Simulation summary

- inverse Heusler InNiMn₂: r²SCAN interband imaginary permittivity ε″ at 0.5 eV 43, interband imaginary permittivity ε″ at 0.75 eV 24, interband imaginary permittivity ε″ at 1 eV 18, interband imaginary permittivity ε″ at 1.25 eV 30, interband imaginary permittivity ε″ at 1.5 eV 17, interband imaginary permittivity ε″ at 2 eV 13
- Pt₂Yb (Fd-3m, no. 227): r²SCAN interband imaginary permittivity ε″ at 3 eV 17, interband imaginary permittivity ε″ at 5 eV 6.3
- silver diphosphide (AgP₂) (C2/m, no. 12): r²SCAN interband imaginary permittivity ε″ at 3 eV 20, interband imaginary permittivity ε″ at 5 eV 12
- AuPd₄S (C2/c, no. 15): r²SCAN interband imaginary permittivity ε″ at 3 eV 13, interband imaginary permittivity ε″ at 5 eV 6.0
- AuPt (R-3m, no. 166): r²SCAN interband imaginary permittivity ε″ at 3 eV 9.8, interband imaginary permittivity ε″ at 5 eV 5.4
- Cu₃LaSi (I4mm, no. 107): r²SCAN interband imaginary permittivity ε″ at 3 eV 8.7, interband imaginary permittivity ε″ at 5 eV 8.8
- Sc3Cu4Ga4 (Immm): r²SCAN interband imaginary permittivity ε″ at 0.5 eV 81, interband imaginary permittivity ε″ at 0.75 eV 45, interband imaginary permittivity ε″ at 1 eV 25, interband imaginary permittivity ε″ at 1.25 eV 23, interband imaginary permittivity ε″ at 1.5 eV 20, interband imaginary permittivity ε″ at 2 eV 17
- Ca4MgAg (P4/mmm): r²SCAN interband imaginary permittivity ε″ at 0.5 eV 57, interband imaginary permittivity ε″ at 0.75 eV 22, interband imaginary permittivity ε″ at 1 eV 17, interband imaginary permittivity ε″ at 1.25 eV 15, interband imaginary permittivity ε″ at 1.5 eV 9.1, interband imaginary permittivity ε″ at 2 eV 3.5
- RuFe₄Ta₅ (P4/mmm, no. 123): r²SCAN interband imaginary permittivity ε″ at 0.5 eV 47, interband imaginary permittivity ε″ at 0.75 eV 37, interband imaginary permittivity ε″ at 1 eV 28, interband imaginary permittivity ε″ at 1.25 eV 32, interband imaginary permittivity ε″ at 1.5 eV 28, interband imaginary permittivity ε″ at 2 eV 24
- Sr2Pd4AgSb3 (P-4m2): r²SCAN interband imaginary permittivity ε″ at 3 eV 8.3, interband imaginary permittivity ε″ at 5 eV 6.1
- RhHfSr (P4/nmm, no. 129): r²SCAN interband imaginary permittivity ε″ at 3 eV 9.6, interband imaginary permittivity ε″ at 5 eV 5.7
- La2RhCu (Amm2): r²SCAN interband imaginary permittivity ε″ at 3 eV 14, interband imaginary permittivity ε″ at 5 eV 7.3